First-principles data

With DFT (r2SCAN), we obtain for the (100) surface of Ag7Cu2 in P-1 (14.4 Å film) (remark: doubtful: a label or description may not fit the structure that was computed) a mean density of states in a window of roughly ±0.2 eV centred on E_F of 0.241 states/eV per atom.